Relaxed structures from a DFT study of these cases:
- HfCl4 adsorbed on a full inhibitor layer of butyl(dimethylamino)dimethylsilane (bound by SiMe2(nBu)(NMe2) → SiC8H20N* + ½ H2; 1.9 per nm²) on bare Ru(0001)
- the reaction HfCl4 → HfCl3* + Cl* at a full inhibitor layer of butyl(dimethylamino)dimethylsilane (bound by SiMe2(nBu)(NMe2) → SiC8H20N* + ½ H2; 1.9 per nm²) on bare Ru(0001)
- the reaction HfCl4 → HfCl4* (between the inhibitors) at a full inhibitor layer of butyl(dimethylamino)dimethylsilane (bound by SiMe2(nBu)(NMe2) → SiC8H20N* + ½ H2; 1.9 per nm²) on bare Ru(0001)
- HfCl4 adsorbed on a full inhibitor layer of butyl(dimethylamino)dimethylsilane (bound by SiMe2(nBu)(NMe2) → SiC8H20N* + ½ H2; 1.9 per nm²), less one molecule per cell, on bare Ru(0001)

They can include metastable forms and reference structures, such as a clean host or a free molecule. Learned potentials proposed many of the starting structures, and made any amorphous part.

A slab (C24Cl4H60HfN3Ru100Si3), relaxed in r2SCAN+rVV10 with the first 50 atoms held:
195
Lattice="13.485 0 0 -6.7425 11.6784 0 0 0 27.5" pbc="T T F"
Ru 0 1.557 6
Ru 2.697 1.557 6
Ru 5.394 1.557 6
Ru 8.091 1.557 6
Ru 10.788 1.557 6
Ru -1.349 3.893 6
Ru 1.348 3.893 6
Ru 4.045 3.893 6
Ru 6.742 3.893 6
Ru 9.439 3.893 6
Ru -2.697 6.229 6
Ru 0 6.229 6
Ru 2.697 6.229 6
Ru 5.394 6.229 6
Ru 8.091 6.229 6
Ru -4.046 8.564 6
Ru -1.349 8.564 6
Ru 1.348 8.564 6
Ru 4.045 8.564 6
Ru 6.742 8.564 6
Ru -5.394 10.9 6
Ru -2.697 10.9 6
Ru 0 10.9 6
Ru 2.697 10.9 6
Ru 5.394 10.9 6
Ru 1.348 0.779 8.126
Ru 4.045 0.779 8.126
Ru 6.742 0.779 8.126
Ru 9.439 0.779 8.126
Ru 12.136 0.779 8.126
Ru 0 3.114 8.126
Ru 2.697 3.114 8.126
Ru 5.394 3.114 8.126
Ru 8.091 3.114 8.126
Ru 10.788 3.114 8.126
Ru -1.349 5.45 8.126
Ru 1.348 5.45 8.126
Ru 4.045 5.45 8.126
Ru 6.742 5.45 8.126
Ru 9.439 5.45 8.126
Ru -2.697 7.786 8.126
Ru 0 7.786 8.126
Ru 2.697 7.786 8.126
Ru 5.394 7.786 8.126
Ru 8.091 7.786 8.126
Ru -4.046 10.121 8.126
Ru -1.349 10.121 8.126
Ru 1.348 10.121 8.126
Ru 4.045 10.121 8.126
Ru 6.742 10.121 8.126
Ru 5.386 1.548 10.236
Ru -0.009 1.565 10.25
Ru 2.7 1.557 10.244
Ru 4.043 3.894 10.233
Ru 9.434 3.896 10.224
Ru 4.043 8.547 10.243
Ru 1.346 8.569 10.247
Ru -5.397 10.894 10.242
Ru -2.687 10.912 10.201
Ru 5.399 10.905 10.209
Ru 8.112 1.56 10.25
Ru 10.793 1.561 10.261
Ru -1.334 3.878 10.26
Ru 1.352 3.896 10.254
Ru 6.74 3.909 10.254
Ru -2.698 6.233 10.253
Ru 0.003 6.237 10.258
Ru 2.695 6.223 10.258
Ru 5.4 6.214 10.281
Ru 8.066 6.227 10.282
Ru -4.052 8.558 10.259
Ru -1.348 8.58 10.268
Ru 6.759 8.564 10.255
Ru -0.008 10.876 10.257
Ru 2.689 10.905 10.254
Ru 1.322 0.769 12.287
Ru 4.012 0.802 12.345
Ru 6.757 0.789 12.285
Ru 12.173 0.759 12.302
Ru 2.742 3.099 12.288
Ru 5.428 3.054 12.316
Ru 8.066 3.09 12.283
Ru 1.39 5.439 12.284
Ru 4.018 5.43 12.289
Ru -1.358 5.451 12.273
Ru 9.427 5.464 12.285
Ru 2.706 7.745 12.28
Ru -2.721 7.773 12.325
Ru 5.41 7.788 12.301
Ru 8.102 7.777 12.305
Ru -4.07 10.11 12.295
Ru 1.336 10.126 12.279
Ru 4.068 10.117 12.258
Ru 9.456 0.742 12.36
Ru 0.046 3.111 12.387
Ru 10.801 3.138 12.356
Ru 6.704 5.44 12.43
Ru 0.068 7.772 12.386
Ru 6.676 10.105 12.359
Ru -1.332 10.111 12.487
C -2.725 11.001 13.752
C 6.707 2.389 13.966
H -3.674 10.32 14.046
C 5.414 9.617 14.089
H 7.787 2.75 14.168
Cl -2.68 4.684 14.245
H 4.323 9.972 14.164
H -5.606 11.514 14.225
H 6.743 1.322 14.326
H 5.325 8.514 14.305
H -3.133 7.533 14.403
H 2.486 7.918 14.483
H 1.722 9.554 14.545
N 0.364 7.909 14.578
Si -1.043 9.092 14.606
Hf 11.743 1.888 14.664
H 3.59 3.919 14.728
Cl 9.591 0.547 14.831
H -2.537 11.406 14.754
Cl 0.235 3.38 14.854
N 6.447 5.11 14.886
C 1.647 8.519 14.907
H 4.512 5.992 14.966
H -0.597 6.084 15.047
H 1.495 1.376 15.102
H 1.165 6.042 15.101
H 8.138 6.358 15.084
C 1.144 0.353 15.203
H 3.788 2.27 15.21
C -2.511 8.035 15.18
Si 5.915 3.424 15.305
H 8.48 4.635 15.261
C 0.282 6.652 15.329
H 5.872 7.078 15.282
C 5.49 6.073 15.448
H 8.124 9.006 15.381
C 4.051 3.296 15.51
C 7.76 5.416 15.492
H -0.404 11.263 15.59
H -3.221 8.682 15.701
N 13.264 0.307 15.787
Si 6.009 10.222 15.766
H -4.89 11.483 15.833
H -2.22 7.235 15.863
H 1.801 8.536 15.993
C -0.625 10.295 16.052
C 7.494 9.194 16.255
H 0.263 6.849 16.411
H 3.937 8.128 16.412
H 5.375 5.936 16.534
H 0.319 9.989 16.518
H 7.682 5.504 16.585
H 7.171 8.227 16.646
H 2.416 3.997 16.726
H -2.68 10.524 16.759
H 3.816 10.665 16.825
Cl 10.907 2.696 16.859
C 6.723 2.926 16.923
H 7.814 2.96 16.871
C 3.432 3.613 16.881
H -5.381 9.663 17.031
H 6.448 1.887 17.129
C 4.685 10.051 17.09
C -0.052 0.762 17.202
H 0.373 1.766 17.198
C -1.663 10.467 17.169
H 2.833 1.596 17.295
C 4.247 8.608 17.348
H 3.976 4.418 17.388
H 2.396 6.576 17.634
H 0.64 0.099 17.737
H 12.479 0.801 17.715
H 5.097 8.021 17.713
H -1.68 8.384 17.729
H -1.502 11.427 17.677
C 3.345 2.412 17.817
H 6.397 3.527 17.777
H 4.349 2.042 18.045
H 2.26 9.093 18.016
H 5.07 10.465 18.028
C -1.614 9.361 18.217
C 3.11 8.492 18.359
C 2.679 7.048 18.578
H -0.636 9.389 18.711
H -3.705 9.414 18.777
H 1.602 3.108 18.904
H 3.495 6.457 19.003
C 2.611 2.742 19.109
H 1.827 6.975 19.257
H 3.425 8.94 19.307
C -2.723 9.493 19.252
H 3.134 3.524 19.667
H 2.526 1.87 19.761
H -2.677 10.462 19.755
H -2.661 8.714 20.014

A slab (C24H60N3Ru100Si3), relaxed in r2SCAN+rVV10 with the first 50 atoms held:
190
Lattice="13.485 0 0 -6.7425 11.6784 0 0 0 27.5" pbc="T T F"
Ru 0 1.557 6
Ru 2.697 1.557 6
Ru 5.394 1.557 6
Ru 8.091 1.557 6
Ru 10.788 1.557 6
Ru -1.349 3.893 6
Ru 1.348 3.893 6
Ru 4.045 3.893 6
Ru 6.742 3.893 6
Ru 9.439 3.893 6
Ru -2.697 6.229 6
Ru 0 6.229 6
Ru 2.697 6.229 6
Ru 5.394 6.229 6
Ru 8.091 6.229 6
Ru -4.046 8.564 6
Ru -1.349 8.564 6
Ru 1.348 8.564 6
Ru 4.045 8.564 6
Ru 6.742 8.564 6
Ru -5.394 10.9 6
Ru -2.697 10.9 6
Ru 0 10.9 6
Ru 2.697 10.9 6
Ru 5.394 10.9 6
Ru 1.348 0.779 8.126
Ru 4.045 0.779 8.126
Ru 6.742 0.779 8.126
Ru 9.439 0.779 8.126
Ru 12.136 0.779 8.126
Ru 0 3.114 8.126
Ru 2.697 3.114 8.126
Ru 5.394 3.114 8.126
Ru 8.091 3.114 8.126
Ru 10.788 3.114 8.126
Ru -1.349 5.45 8.126
Ru 1.348 5.45 8.126
Ru 4.045 5.45 8.126
Ru 6.742 5.45 8.126
Ru 9.439 5.45 8.126
Ru -2.697 7.786 8.126
Ru 0 7.786 8.126
Ru 2.697 7.786 8.126
Ru 5.394 7.786 8.126
Ru 8.091 7.786 8.126
Ru -4.046 10.121 8.126
Ru -1.349 10.121 8.126
Ru 1.348 10.121 8.126
Ru 4.045 10.121 8.126
Ru 6.742 10.121 8.126
Ru 2.703 1.548 10.246
Ru 5.381 1.556 10.242
Ru 8.106 1.555 10.245
Ru 4.042 3.897 10.226
Ru 9.447 3.893 10.242
Ru -4.045 8.558 10.25
Ru 1.346 8.569 10.244
Ru 6.752 8.567 10.244
Ru -5.4 10.898 10.242
Ru -2.684 10.913 10.208
Ru 2.685 10.903 10.239
Ru -0.006 1.552 10.256
Ru 10.797 1.55 10.252
Ru -1.349 3.889 10.251
Ru 1.348 3.891 10.254
Ru 6.739 3.91 10.252
Ru -2.692 6.227 10.258
Ru 0.003 6.234 10.255
Ru 2.7 6.221 10.251
Ru 5.4 6.212 10.282
Ru 8.078 6.224 10.267
Ru -1.345 8.575 10.265
Ru 4.042 8.553 10.251
Ru -0.013 10.876 10.271
Ru 5.399 10.908 10.251
Ru 9.431 0.747 12.282
Ru 1.334 0.791 12.28
Ru 6.767 0.779 12.295
Ru 0.025 3.125 12.29
Ru 2.713 3.081 12.296
Ru 5.433 3.077 12.335
Ru 8.098 3.075 12.284
Ru 10.799 3.138 12.286
Ru -1.357 5.425 12.296
Ru 1.371 5.401 12.281
Ru 4.027 5.425 12.3
Ru 9.475 5.463 12.296
Ru -2.722 7.74 12.301
Ru 2.708 7.746 12.289
Ru 5.405 7.784 12.296
Ru 8.131 7.791 12.292
Ru -4.069 10.105 12.31
Ru 1.352 10.145 12.298
Ru 4.033 10.107 12.283
Ru 6.685 10.103 12.345
Ru 4.01 0.824 12.372
Ru 12.148 0.82 12.406
Ru 6.76 5.461 12.418
Ru 0.054 7.747 12.405
Ru -1.325 10.082 12.5
C -2.723 10.984 13.735
C 6.67 2.528 14.036
C 5.369 9.647 14.032
H -3.679 10.289 14.03
H 4.223 9.886 14.122
H 7.803 2.732 14.155
H 6.595 1.498 14.453
H 2.384 7.206 14.527
H 5.405 8.627 14.455
N 0.327 7.712 14.619
N 12.158 0.858 14.75
H 3.71 3.983 14.714
H 8.901 6.157 14.704
H 2.04 8.957 14.71
Si -0.83 9.158 14.651
H 10.573 2.246 14.79
H 8.894 4.391 14.827
N 6.967 5.318 14.765
H -2.553 11.349 14.757
H 10.053 0.553 14.867
H 0.633 1.669 14.938
H -0.671 2.861 14.876
H 0.59 5.645 14.93
H -1.1 6.171 14.906
C 1.718 7.957 15.008
H 5.376 6.673 15.06
H 7 7.385 15.126
H -2.866 7.718 15.063
H -5.164 11.328 15.149
C 10.813 1.263 15.214
C 8.393 5.299 15.167
C -0.096 6.447 15.235
C -0.384 1.876 15.269
Si 6.114 3.798 15.296
Si 5.877 10.873 15.332
C 6.397 6.514 15.406
H -0.529 11.422 15.43
H 3.024 1.596 15.636
C 4.289 4.132 15.636
C -2.297 8.46 15.633
H 0.996 10.624 15.571
C -0.071 10.497 15.795
C -5.823 10.809 15.846
H 4.17 5.195 15.877
H -2.99 9.265 15.888
H -5.5 9.763 15.866
H 4.69 1.484 16.131
H 1.851 7.849 16.092
H 10.774 1.331 16.31
H 8.499 5.385 16.256
H -0.08 6.522 16.332
H -0.414 1.916 16.369
C 3.696 1.795 16.479
H 6.405 6.424 16.502
H -1.973 7.992 16.568
H 4.626 8.381 16.647
H 3.806 10.678 16.729
H 7.943 3.075 16.848
C 3.696 3.291 16.771
H -5.695 11.23 16.846
C 4.875 10.507 16.896
C 6.883 3.317 16.952
H 2.663 3.61 16.958
H 6.385 2.428 17.346
C -0.292 10.41 17.309
H 6.149 8.817 17.395
C 5.08 9.066 17.375
H -1.361 10.301 17.524
H -3.46 11.58 17.47
H 0.133 8.322 17.602
C 3.312 0.968 17.697
H 4.243 3.479 17.702
H 6.786 4.103 17.707
H 1.53 9.368 17.735
H 5.177 11.206 17.688
H 0.007 11.362 17.772
C 0.469 9.287 17.997
H 2.326 1.257 18.072
H 4.136 6.658 18.405
H 4.03 1.118 18.508
C 4.49 8.771 18.75
H 3.432 9.055 18.76
C 4.633 7.305 19.135
H 5.686 7.011 19.169
C 0.316 9.304 19.511
H 4.981 9.406 19.496
H -0.736 9.246 19.801
H 0.723 10.227 19.933
H 0.837 8.467 19.979
H 4.199 7.097 20.115

A slab (C24Cl4H60HfN3Ru100Si3), relaxed in r2SCAN+rVV10 with the first 50 atoms held:
195
Lattice="13.485 0 0 -6.7425 11.6784 0 0 0 27.5" pbc="T T F"
Ru 0 1.557 6
Ru 2.697 1.557 6
Ru 5.394 1.557 6
Ru 8.091 1.557 6
Ru 10.788 1.557 6
Ru -1.349 3.893 6
Ru 1.348 3.893 6
Ru 4.045 3.893 6
Ru 6.742 3.893 6
Ru 9.439 3.893 6
Ru -2.697 6.229 6
Ru 0 6.229 6
Ru 2.697 6.229 6
Ru 5.394 6.229 6
Ru 8.091 6.229 6
Ru -4.046 8.564 6
Ru -1.349 8.564 6
Ru 1.348 8.564 6
Ru 4.045 8.564 6
Ru 6.742 8.564 6
Ru -5.394 10.9 6
Ru -2.697 10.9 6
Ru 0 10.9 6
Ru 2.697 10.9 6
Ru 5.394 10.9 6
Ru 1.348 0.779 8.126
Ru 4.045 0.779 8.126
Ru 6.742 0.779 8.126
Ru 9.439 0.779 8.126
Ru 12.136 0.779 8.126
Ru 0 3.114 8.126
Ru 2.697 3.114 8.126
Ru 5.394 3.114 8.126
Ru 8.091 3.114 8.126
Ru 10.788 3.114 8.126
Ru -1.349 5.45 8.126
Ru 1.348 5.45 8.126
Ru 4.045 5.45 8.126
Ru 6.742 5.45 8.126
Ru 9.439 5.45 8.126
Ru -2.697 7.786 8.126
Ru 0 7.786 8.126
Ru 2.697 7.786 8.126
Ru 5.394 7.786 8.126
Ru 8.091 7.786 8.126
Ru -4.046 10.121 8.126
Ru -1.349 10.121 8.126
Ru 1.348 10.121 8.126
Ru 4.045 10.121 8.126
Ru 6.742 10.121 8.126
Ru -1.343 3.893 10.235
Ru 4.037 3.9 10.232
Ru 6.729 3.903 10.249
Ru 9.443 3.896 10.244
Ru -4.05 8.562 10.244
Ru -1.346 8.564 10.242
Ru 4.038 8.56 10.243
Ru 6.749 8.571 10.247
Ru -5.389 10.897 10.224
Ru 0 1.55 10.258
Ru 2.699 1.561 10.261
Ru 5.391 1.567 10.251
Ru 8.095 1.55 10.26
Ru 10.793 1.552 10.251
Ru 1.347 3.892 10.253
Ru -2.696 6.225 10.258
Ru 0.001 6.228 10.25
Ru 2.699 6.232 10.264
Ru 5.399 6.217 10.276
Ru 8.077 6.226 10.254
Ru 1.346 8.565 10.257
Ru -2.68 10.884 10.264
Ru -0.005 10.885 10.3
Ru 2.694 10.901 10.258
Ru 5.403 10.913 10.254
Ru 1.369 0.769 12.288
Ru 4.012 0.766 12.287
Ru 6.741 0.799 12.302
Ru 9.433 0.811 12.286
Ru 0.024 3.143 12.289
Ru 2.682 3.113 12.299
Ru 5.409 3.066 12.336
Ru 8.136 3.104 12.262
Ru 10.782 3.145 12.274
Ru -1.342 5.441 12.299
Ru 4.02 5.44 12.311
Ru 1.348 5.455 12.303
Ru 9.475 5.466 12.292
Ru 2.692 7.739 12.296
Ru -2.706 7.772 12.29
Ru -0.002 7.752 12.293
Ru 5.393 7.777 12.285
Ru 8.113 7.796 12.287
Ru -4.078 10.095 12.282
Ru 4.079 10.11 12.286
Ru 6.709 10.096 12.34
Ru 12.128 0.846 12.385
Ru 6.765 5.428 12.401
Ru -1.396 10.103 12.409
Ru 1.365 10.11 12.358
C 5.533 9.808 14.126
H 4.418 10.042 14.227
C 5.893 2.461 14.34
H 1.653 0.589 14.528
H 6.866 1.965 14.536
H 9.068 5.572 14.546
C -1.665 10.58 14.539
H 3.772 5.361 14.619
H -0.151 8.114 14.608
H 5.613 8.831 14.616
H -2.455 11.36 14.601
N 12.083 0.996 14.66
N 6.968 5.275 14.68
H 5.124 1.8 14.766
H 10.19 1.921 14.767
H 0.278 2.295 14.756
H 8.568 3.875 14.766
H -0.744 11.114 14.827
H 10.14 0.157 14.912
H -1.298 3.093 14.884
H 2.878 3.117 14.916
H 7.367 7.337 14.88
H -3.028 7.363 14.948
Cl 1.731 9.861 14.853
C 8.346 4.907 15.053
H 5.661 6.879 15.065
H -4.278 8.567 15.114
C 10.705 1.048 15.186
C -0.727 2.203 15.173
H -4.879 10.644 15.156
Si 6.193 11.178 15.211
Si 5.817 4.024 15.333
C 6.685 6.584 15.293
C -5.463 11.556 15.286
C 4.113 4.781 15.5
H -0.89 6.764 15.49
H 1.306 4.92 15.572
C -0.201 7.608 15.575
C -3.408 8.14 15.621
C 3.067 3.715 15.826
H 0.793 7.225 15.823
Si -2.175 9.493 15.956
H 8.506 5.02 16.134
H 1.519 0.313 16.261
H 10.71 1.138 16.278
H -0.665 2.172 16.272
C 1.745 4.271 16.342
H 4.173 5.512 16.316
H 6.823 6.551 16.383
H 1.051 3.438 16.469
H -3.756 7.672 16.549
H 3.808 0.817 16.608
H 3.462 3.013 16.573
N -0.691 8.567 16.62
Cl 8.035 0.607 17.044
H 5.776 8.671 16.97
C 5.75 10.821 17.008
C 6.352 3.723 17.113
H 7.379 9.368 17.077
H 7.346 3.286 17.201
Hf 1.014 9.95 17.186
H 4.67 10.8 17.174
H -3.948 10.363 17.347
H 5.306 0.448 17.426
C 6.347 9.477 17.445
C -2.861 10.491 17.407
C 4.223 0.304 17.484
H -1.686 6.891 17.463
H 5.66 3.014 17.575
H 2.43 5.929 17.589
H 6.149 11.627 17.639
H 6.322 4.64 17.71
C 1.866 5 17.673
C -1.053 7.716 17.798
Cl 2.853 8.694 17.877
H 1.79 1.676 18.044
H 0.881 5.247 18.074
H -0.148 7.295 18.241
H 2.37 4.371 18.413
H -2.574 10.017 18.351
H -1.567 8.293 18.558
H 1.731 0.081 18.8
C 3.716 0.978 18.76
H 4.134 1.989 18.823
C 2.198 1.067 18.856
H 6.166 7.094 18.901
H 7.834 7.672 18.93
C 6.347 9.251 18.952
C 6.829 7.856 19.322
H 5.335 9.411 19.336
Cl 0.063 10.217 19.344
H 6.98 10.007 19.43
H 4.114 0.434 19.624
H 1.886 1.523 19.798
H 6.86 7.707 20.402

A slab (C16Cl4H40HfN2Ru100Si2), relaxed in r2SCAN+rVV10 with the first 50 atoms held:
165
Lattice="13.485 0 0 -6.7425 11.6784 0 0 0 27.5" pbc="T T F"
Ru 0 1.557 6
Ru 2.697 1.557 6
Ru 5.394 1.557 6
Ru 8.091 1.557 6
Ru 10.788 1.557 6
Ru -1.349 3.893 6
Ru 1.348 3.893 6
Ru 4.045 3.893 6
Ru 6.742 3.893 6
Ru 9.439 3.893 6
Ru -2.697 6.229 6
Ru 0 6.229 6
Ru 2.697 6.229 6
Ru 5.394 6.229 6
Ru 8.091 6.229 6
Ru -4.046 8.564 6
Ru -1.349 8.564 6
Ru 1.348 8.564 6
Ru 4.045 8.564 6
Ru 6.742 8.564 6
Ru -5.394 10.9 6
Ru -2.697 10.9 6
Ru 0 10.9 6
Ru 2.697 10.9 6
Ru 5.394 10.9 6
Ru 1.348 0.779 8.126
Ru 4.045 0.779 8.126
Ru 6.742 0.779 8.126
Ru 9.439 0.779 8.126
Ru 12.136 0.779 8.126
Ru 0 3.114 8.126
Ru 2.697 3.114 8.126
Ru 5.394 3.114 8.126
Ru 8.091 3.114 8.126
Ru 10.788 3.114 8.126
Ru -1.349 5.45 8.126
Ru 1.348 5.45 8.126
Ru 4.045 5.45 8.126
Ru 6.742 5.45 8.126
Ru 9.439 5.45 8.126
Ru -2.697 7.786 8.126
Ru 0 7.786 8.126
Ru 2.697 7.786 8.126
Ru 5.394 7.786 8.126
Ru 8.091 7.786 8.126
Ru -4.046 10.121 8.126
Ru -1.349 10.121 8.126
Ru 1.348 10.121 8.126
Ru 4.045 10.121 8.126
Ru 6.742 10.121 8.126
Ru 5.391 1.555 10.246
Ru -1.35 3.89 10.245
Ru 6.746 3.885 10.232
Ru -2.694 6.219 10.235
Ru 2.686 6.226 10.25
Ru 5.379 6.236 10.215
Ru 4.034 8.561 10.249
Ru -5.393 10.903 10.24
Ru -0.001 10.898 10.231
Ru 2.692 10.906 10.245
Ru 0.005 1.546 10.262
Ru 2.694 1.552 10.264
Ru 8.094 1.556 10.258
Ru 10.8 1.555 10.259
Ru 1.35 3.89 10.257
Ru 4.046 3.893 10.254
Ru 9.422 3.89 10.274
Ru -0.001 6.235 10.269
Ru 8.098 6.229 10.263
Ru -4.061 8.558 10.252
Ru -1.333 8.56 10.251
Ru 1.342 8.564 10.251
Ru 6.753 8.565 10.269
Ru -2.689 10.903 10.257
Ru 5.404 10.913 10.255
Ru 6.743 0.739 12.28
Ru 1.367 0.775 12.3
Ru 4.034 0.808 12.316
Ru 9.419 0.753 12.284
Ru 0.013 3.129 12.292
Ru 2.694 3.112 12.309
Ru 5.359 3.131 12.293
Ru 10.807 3.113 12.276
Ru -1.317 5.43 12.279
Ru 1.366 5.424 12.298
Ru 4.032 5.439 12.305
Ru 6.682 5.441 12.277
Ru -2.687 7.798 12.273
Ru 2.692 7.754 12.287
Ru 5.382 7.778 12.298
Ru -4.026 10.133 12.299
Ru -1.386 10.09 12.327
Ru 1.34 10.147 12.277
Ru 4.036 10.1 12.292
Ru 6.675 10.113 12.333
Ru 12.142 0.811 12.409
Ru 8.056 3.078 12.357
Ru 9.496 5.414 12.354
Ru 0.049 7.798 12.411
Ru 8.086 7.779 12.38
C -2.449 9.263 14.014
C 5.435 9.626 14.048
H -2.738 8.149 14.154
H 4.302 9.858 14.166
H -3.342 9.783 14.43
H 5.509 8.614 14.498
H 4.881 0.982 14.605
Hf 7.482 5.317 14.645
H 9.999 0.171 14.747
N 12.032 0.822 14.701
H 10.234 1.933 14.735
N 0.115 7.964 14.732
H 1.592 0.014 14.831
Cl 7.568 2.815 14.816
Cl 9.987 5.081 14.786
H 2.188 7.539 14.783
H 1.791 9.274 14.813
H -1.167 2.904 14.908
H 0.519 5.897 14.892
Cl 8.054 7.736 14.903
H 0.277 11.271 14.867
H 0.331 1.958 14.952
H -1.199 6.315 14.999
C 10.623 0.989 15.128
C 1.487 8.291 15.178
C -0.712 1.975 15.269
C -0.196 6.626 15.289
Si -1.085 9.237 15.307
Si 5.994 10.922 15.29
H -2.969 11.604 15.478
C 4.506 0.727 15.618
H 2.99 2.275 15.586
C -5.684 11.191 15.645
H -5.202 10.225 15.807
C -0.2 10.835 15.756
H 10.537 1.017 16.221
C 3.827 1.95 16.21
Cl 5.674 5.504 16.18
H 4.525 2.787 16.282
H 1.563 8.27 16.275
H -0.762 1.971 16.367
H -0.124 6.627 16.384
H 0.618 10.557 16.434
C 5.677 0.22 16.451
H 1.175 0.109 16.556
H 6.316 1.071 16.708
H -2.418 7.678 16.744
H 4.116 10.285 16.777
H 5.836 8.414 16.905
C -1.877 8.616 16.89
C 5.184 10.486 16.934
H 3.445 1.741 17.214
H -2.609 9.36 17.221
H -1.448 11.508 17.402
C 5.838 9.266 17.594
H 5.235 11.343 17.619
H -1.159 8.481 17.704
H 6.894 9.478 17.802
H 4.11 8.592 18.675
H 5.853 6.793 18.884
C 5.155 8.843 18.891
C 5.846 7.658 19.551
H 5.13 9.696 19.579
H 6.885 7.898 19.792
H 5.348 7.366 20.477

A slab (C16Cl4H40HfN2Ru100Si2), relaxed in r2SCAN+rVV10 with the first 50 atoms held:
165
Lattice="13.485 0 0 -6.7425 11.6784 0 0 0 27.5" pbc="T T F"
Ru 0 1.557 6
Ru 2.697 1.557 6
Ru 5.394 1.557 6
Ru 8.091 1.557 6
Ru 10.788 1.557 6
Ru -1.349 3.893 6
Ru 1.348 3.893 6
Ru 4.045 3.893 6
Ru 6.742 3.893 6
Ru 9.439 3.893 6
Ru -2.697 6.229 6
Ru 0 6.229 6
Ru 2.697 6.229 6
Ru 5.394 6.229 6
Ru 8.091 6.229 6
Ru -4.046 8.564 6
Ru -1.349 8.564 6
Ru 1.348 8.564 6
Ru 4.045 8.564 6
Ru 6.742 8.564 6
Ru -5.394 10.9 6
Ru -2.697 10.9 6
Ru 0 10.9 6
Ru 2.697 10.9 6
Ru 5.394 10.9 6
Ru 1.348 0.779 8.126
Ru 4.045 0.779 8.126
Ru 6.742 0.779 8.126
Ru 9.439 0.779 8.126
Ru 12.136 0.779 8.126
Ru 0 3.114 8.126
Ru 2.697 3.114 8.126
Ru 5.394 3.114 8.126
Ru 8.091 3.114 8.126
Ru 10.788 3.114 8.126
Ru -1.349 5.45 8.126
Ru 1.348 5.45 8.126
Ru 4.045 5.45 8.126
Ru 6.742 5.45 8.126
Ru 9.439 5.45 8.126
Ru -2.697 7.786 8.126
Ru 0 7.786 8.126
Ru 2.697 7.786 8.126
Ru 5.394 7.786 8.126
Ru 8.091 7.786 8.126
Ru -4.046 10.121 8.126
Ru -1.349 10.121 8.126
Ru 1.348 10.121 8.126
Ru 4.045 10.121 8.126
Ru 6.742 10.121 8.126
Ru 5.39 1.555 10.246
Ru -1.35 3.89 10.246
Ru 6.746 3.886 10.232
Ru -2.694 6.219 10.235
Ru 2.686 6.226 10.25
Ru 5.38 6.235 10.215
Ru 4.033 8.561 10.249
Ru -5.394 10.903 10.239
Ru -0.001 10.898 10.231
Ru 2.692 10.906 10.245
Ru 0.005 1.547 10.262
Ru 2.694 1.552 10.264
Ru 8.094 1.556 10.259
Ru 10.8 1.555 10.26
Ru 1.35 3.89 10.258
Ru 4.046 3.893 10.254
Ru 9.422 3.89 10.274
Ru 0 6.235 10.269
Ru 8.098 6.229 10.263
Ru -4.061 8.558 10.252
Ru -1.333 8.56 10.251
Ru 1.343 8.564 10.252
Ru 6.753 8.567 10.269
Ru -2.688 10.903 10.257
Ru 5.404 10.913 10.255
Ru 6.742 0.738 12.281
Ru 1.368 0.775 12.3
Ru 4.035 0.809 12.315
Ru 9.419 0.754 12.284
Ru 0.014 3.129 12.292
Ru 2.694 3.111 12.309
Ru 5.359 3.131 12.292
Ru 10.805 3.113 12.276
Ru -1.316 5.431 12.279
Ru 1.367 5.424 12.298
Ru 4.033 5.44 12.305
Ru 6.683 5.44 12.278
Ru -2.686 7.797 12.272
Ru 2.692 7.754 12.287
Ru 5.382 7.776 12.296
Ru -4.029 10.133 12.298
Ru -1.387 10.09 12.328
Ru 1.341 10.147 12.278
Ru 4.037 10.099 12.292
Ru 6.676 10.114 12.333
Ru 12.143 0.811 12.409
Ru 8.057 3.077 12.357
Ru 9.496 5.414 12.352
Ru 0.049 7.798 12.409
Ru 8.085 7.78 12.382
C -2.45 9.262 14.015
C 5.434 9.627 14.048
H -2.74 8.148 14.152
H 4.3 9.855 14.165
H -3.343 9.78 14.434
H 5.509 8.614 14.496
H 4.929 1.048 14.626
Hf 7.479 5.312 14.646
H 9.996 0.189 14.744
N 12.036 0.823 14.703
H 10.247 1.95 14.737
N 0.114 7.964 14.733
Cl 7.57 2.81 14.816
Cl 9.987 5.079 14.783
H 2.189 7.546 14.78
H 1.786 9.279 14.82
H -5.151 11.664 14.847
H -1.148 2.903 14.911
H 0.525 5.899 14.89
Cl 8.05 7.732 14.905
H 0.271 11.272 14.882
H 0.342 1.946 14.954
H -1.196 6.311 14.994
C 10.627 1.001 15.128
C 1.486 8.293 15.18
C -0.7 1.97 15.271
C -0.193 6.624 15.287
Si -1.089 9.233 15.31
Si 5.986 10.919 15.296
H -2.945 11.627 15.408
C 4.518 0.747 15.611
H 3.017 2.307 15.569
C -5.692 11.176 15.664
H -5.219 10.208 15.842
C -0.208 10.831 15.767
H 10.538 1.027 16.221
C 3.807 1.937 16.23
Cl 5.673 5.5 16.183
H 1.561 8.268 16.278
H -0.749 1.966 16.37
H 4.502 2.763 16.4
H -0.125 6.623 16.382
H 0.607 10.552 16.448
C 5.662 0.21 16.463
H 1.165 0.104 16.568
H -2.418 7.664 16.741
H 6.302 1.05 16.752
H 4.093 10.284 16.759
H 5.838 8.421 16.909
C -1.881 8.603 16.89
C 5.159 10.486 16.931
H 3.354 1.671 17.19
H -2.615 9.345 17.218
H -1.489 11.484 17.397
C 5.803 9.268 17.604
H 5.198 11.344 17.617
H -1.165 8.47 17.705
H 6.847 9.492 17.853
H 4.046 8.556 18.609
H 5.824 6.795 18.884
C 5.075 8.827 18.87
C 5.76 7.653 19.556
H 5.003 9.677 19.558
H 6.778 7.917 19.854
H 5.221 7.341 20.452
